Simulation summary

| compound | system | method | remark | change in Griffith work of interfacial separation per solute atom (Rice-Wang, negative if embrittling), solute at the energetically preferred site on either fracture surface [eV] | solute-induced change in work of separation, with the solute at its most stable site on either fracture surface [J m-2] |
|---|---|---|---|---|---|
| Nb at the Σ3 (111)[11̄0] symmetric tilt grain boundary of bcc Mo | 0.69 nm² per solute atom | r2SCAN meta-GGA | only its sign was checked against measurements | -0.04 | -0.01 |